Calculated properties

Within r²SCAN, La8In3Sn (space group Pmmn) is found to have a density of states at the Fermi level of 0.74 per eV per atom.
SnAg5Ca6 (space group No. 71) was studied in r²SCAN, where its density of states at the Fermi level equals 0.54 per eV per atom.
Zr10GeBi6 (space group No. 162) was studied in r²SCAN, where its density of states at the Fermi level equals 0.58 per eV per atom.
Bi4AuPt3Sr2 (space group No. 115) was studied in r2SCAN+rVV10, where its density of states at the Fermi level equals 0.37 per eV per atom.
Ru4Hf3Sc (space group No. 47) was studied in r²SCAN, where its density of states at the Fermi level equals 0.22 per eV per atom.
Within r2SCAN+rVV10, La4SrTe5 (space group No. 12) is found to have a density of states at the Fermi level of 0.55 per eV per atom.
SnAgSeS (space group No. 99) was studied in r2SCAN+rVV10, where its density of states at the Fermi level equals 0.30 per eV per atom.
Ni5AsSe2 (space group No. 139) was studied in r2SCAN+rVV10, where its density of states at the Fermi level equals 0.71 per eV per atom.
Ag3Zn7Ga (space group P3m1) was studied in r²SCAN, where its density of states at the Fermi level equals 0.26 per eV per atom.
RhNiCa2Si2 (space group No. 115) was studied in r²SCAN, where its density of states at the Fermi level equals 0.59 per eV per atom.
Within r²SCAN, Ga21Rh4 (space group No. 64) is found to have a density of states at the Fermi level of 0.23 per eV per atom.
AgPt6Rh (space group No. 123) was studied in r²SCAN, where its density of states at the Fermi level equals 0.96 per eV per atom.